monoclinic K$_{4}$CsH$_{5}$ (C2/m), -0.5% biaxial strain in the (001) plane
functional: sX-LDA
computed E$_{g}$: 3.20 eV

tetragonal Ga$_{3}$Cu$_{2}$Ta (P4/mmm)
functional: r²SCAN
crystallographic density D$_{x}$: 9.937 g/cm^3
mean distance to the closest neighbouring atom: 2.662 angstrom
cell length a: 2.743 angstrom
unit cell dimension c: 11.49 angstrom
mean radius of the first coordination shell around the gallium site: 2.823 angstrom

Sc2InAlN4 (C2/m), -2.4% uniaxial strain along [100]
functional: PBEsol
E$_{strained}$ − E$_{unstrained}$: 7.311 meV per atom
tension-positive uniaxial stress: -8.815 GPa

tetragonal ZnAu$_{2}$Hf (P4/mmm)
functional: OFR2
volume: 17.0 Å3/atom